Simulation summary

| Compound | Space group | Case | Method | Remark | Result |
|---|---|---|---|---|---|
| Si–Si bond scission by OH⁻ in water for the silicon model cluster SiH(OH)2–SiH3 | - | 3 additional explicit H₂O, etchant at 1 mol L⁻¹, associative reaction path | r2SCAN-D4/SMD//B3LYP-D4 | this method missed its lab check | G_rel of the product complex (25 °C, reference: infinitely separated reactants) -123.8 kJ mol⁻¹ |
| a-InGaZnO4 (cooling rate 270 K/ps) | - | O atom (bonded to 2 In and 1 Ga; 3.05 Å from the defect) at an O vacancy holding one H (charge +1; as H on metal; the missing O was bonded to 1 In, 1 Ga and 1 Zn; nearest metals Ga at 1.8 Å, Zn at 1.9 Å, In at 2.2 Å, Zn at 3.2 Å and Ga at 3.2 Å) | r2SCAN | not checked against measurements; a learned potential made the glass; without the cell's charged background, about 0.2 eV higher per unit of positive charge; with the core hole its sign may differ | initial-state contribution to the O 1s binding energy shift from the average over O atoms in the defect-free film -0.04 eV; O 1s BE shift (initial state only, same atom, defective minus pristine) 0.16 eV |
| one Rh atom on free-standing monolayer 1T-SnS2 with two S vacancies, one in each face and as close as they can be | - | at the transition state for passing through | r2SCAN+rVV10 | - | absolute out-of-plane displacement from the sheet mid-plane 0.37 Å; Bader effective charge of Rh, positive for electron loss -0.31 e; Hirshfeld magnetic moment of Rh 0.04 μ_B; M_tot 1 μ_B; closest Rh–Sn distance 2.48 Å; closest Rh–S distance 2.53 Å |
| amorphous HfO2 surface with OH at an areal density of 6.7 nm⁻² | - | O atom (bonded to C and Si, and to Hf of the surface) of intact adsorbed SiMe3(OMe), at a coverage of 0.84/nm² | PBEsol ΔSCF on r2SCAN+rVV10 geometries | its lab check passed, but had no case like this; one small patch, and a learned potential made the glass | O 1s core-electron binding energy (CEBE) from the adsorbate-free substrate's vacuum level on a scale anchored to one measured line 537.35 eV; XPS chemical shift of O 1s from the substrate component 2.83 eV |
| zinc-blende InAs | F-43m | Fe on In's site, neutral, 5 unpaired electrons, 1e20 defects/cm³ | PBEsol (partly with r2SCAN force constants) + T-matrix and Boltzmann transport | the same calculation in r2SCAN missed its lab check; leaves out scattering by the defect's spin or reorientation; the host's gap nearly or wholly closes in this functional | relative reduction in κ_ph (300 K) 26 %; increase in inverse thermal conductivity at 300 K 17 m K/kW |
| free-standing (01-11) film of 8 cation layers cut from hexagonal (P-3m1) La2O3 | - | bare slab, Miller indices for a 3.9 × 3.9 × 6.1 Å cell | one-shot HSE06 on r2SCAN+rVV10 orbitals and geometries | not checked against measurements | γ_surf (mean of both faces) 0.7 J/m²; energy relative to the bulk hexagonal (P-3m1) phase 143.7 meV per cation |
| non-crystalline In–Ga–Zn oxide with [In]:[Ga]:[Zn] = 5:1:6 | - | O atom (neighbours In at 2.23 Å (which has 6 O), In at 2.36 Å (6 O), Zn at 2.38 Å (5 O), In at 2.39 Å (4 O), In at 2.40 Å (6 O); 2.5 Å from the defect) at an O vacancy (charge +1; the missing O was bonded to 2 In and 2 Zn; nearest metals In at 1.7 Å, In at 2.1 Å, Zn at 2.4 Å, Zn at 2.7 Å and Zn at 2.9 Å) | r2SCAN | a learned potential made the glass; it may ionize in a larger cell; this form is never the stable one in HSE06 | site-projected s spin magnetisation (PAW sphere) 0.005 electrons; α minus β p-electron population in the atom's PAW sphere 0.062 electrons |
| the reaction NH3* → NH2* + H* on Ru(10-15) precovered with 5.9 C2H5 per nm² | - | 1.35 nm² cell | r2SCAN+rVV10//rev-vdW-DF2 | the same calculation in rev-vdW-DF2 missed its lab check on clean surfaces' barriers; the layer has a lower arrangement that the search missed; the layer rearranges into a higher form than its reference, and a lower one may exist; the search may have missed a lower arrangement of the layer; any barrier to entering the layer is left out | E_TS − E(gas-phase reactant) -0.02 eV |